C-precovered Mo(110) (5.3 C per nm²) with adsorbed MoCl2 (A = 1.12 nm²) was studied in rev-vdW-DF2 (remark: this method missed its lab check on clean surfaces; the surface itself rearranges; the layer has a lower arrangement that the search missed), where its formation energy relative to Mo(s), HCl(g) and H2(g) equals -3.04 eV and its shift in adsorption energy vs. the clean surface (positive if weaker) equals -0.13 eV.